LaRu$_{2}$P$_{2}$ (#69); DFT-LDA; density of states within about 0.4 eV of the Fermi level 0.508 states/eV per atom
Zr$_{4}$S$_{2}$Se$_{5}$Te (#156), in the Sn$_{4}$S$_{2}$Se$_{5}$Te lattice; r2SCAN-L; density of states within about 0.4 eV of the Fermi level 0.225 states/eV per atom